Co₂LaGeSb (P4/nmm, no. 129)
functional: PET-OMat-S (machine-learned potential)
bulk modulus: 105 GPa

MnCrO₂F₂ (Cmmm, no. 65)
functional: r2SCAN+rVV10
volume: 10.5 Å³/atom

Ga2YB2N5 (R3m)
functional: GGA-PBEsol
computed smallest direct gap: 1.548 eV

LaBaO₆I (P312, no. 149), with the lattice vectors of BaLuO₆I
functional: MN12-SX
computed band gap: 4.05 eV

V4AuAlGe2 (P-6m2)
functional: LDA (VWN)
density of states within about 0.2 eV of the Fermi level: 1.059 states/eV per atom

VHf₂C₂N (Imm2, no. 44), with the lattice vectors of Hf₂NbC₂N
functional: PBEsol+DMFT
largest lasting moment of a d shell in the paramagnet: 0.486 μB
largest instantaneous moment of a d shell: 1.857 μB
mass enhancement of the quasiparticles: 1.400

InSeO₃F (P1̄, no. 2)
functional: GGA-PBEsol
volume: 14.0 Å³/atom

GaCu₂AgS₄ (Pmn2₁, no. 31), uniaxially strained by -1% along [001]
functional: GGA-PBEsol
volume: 18.7 Å³/atom

C₂H₁₀BN (P2₁/c, no. 14), at 3 gigapascals
functional: LDA
remark: doubtful
mean electron effective mass: 0.77 m_e

Cu₂DySi₂ (I4/mmm, no. 139), uniaxially strained by +2% along [001]
functional: PBEsol+SOC
computed band gap: 0.00 eV

ditantalum silicide (I4/mcm, no. 140), uniaxially strained by -0.8% along [100]
functional: HISS
computed band gap: 0.00 eV
observed: unstrained Ta2Si (I4/mcm): band gap 0 eV (metallic, no gap)

Co3Zn2B2 (Cmmm), spins ferromagnetic
functional: GGA-PBEsol
net magnetic moment: 0.17 μB/atom

NbNO₂F₆ (C2/m, no. 12), at 1 gigapascals
functional: HSE06+D3
remark: doubtful: two programs disagree under rev-vdW-DF2
lattice constant a: 8.868 Å
lattice constant c: 5.018 Å

CdHg4Se2Te3 (C2/m)
functional: SevenNet-0 (machine-learned potential)
lowest optical phonon at the zone centre (negative if imaginary): -51.46 cm⁻¹

Li₅NBr₂ (Immm, no. 71), +3% biaxial (001) strain at constant perpendicular cell length
functional: r²SCAN
energy relative to the unstrained cell: 6.804 meV/atom
mean in-plane stress, positive in tension: 2.248 GPa

VMoS₂Se₂ (P6̄m2, no. 187)
functional: rev-vdW-DF2
lattice constant a: 3.239 Å
lattice constant c: 12.34 Å
density: 5.467 g/cm³
mean distance to the nearest neighbour: 2.450 Å